DFT results

Within HSE, YSF in P-6m2 is found to have a computed bandgap of 2.80 eV.

Within r2SCAN-L, Y2GaSi2 in C2/m is found to have a computed bandgap of 0.00 eV.

Within HISS+SOC, Pt₃Zn in I4/mmm is found to have a computed bandgap of 0.00 eV.

CuSnY in P6₃mc was studied in r2SCAN-L, where its computed bandgap equals 0.00 eV.